DFT results

HgCr2S4 (space group Fd-3m)
functional: PBE0
computed band-gap energy: 1.7 eV
expt.: optical gap = 1.4 eV (spinel, 298 K)